Calculated properties

Compound, Space group, Functional, Lowest zone-center optical phonon frequency (negative if imaginary) [cm^-1]
LaAg2HgSi, #107, PET-OMat-S (machine-learned potential), 52.14
In2BNP2, #8, HSE, 81.91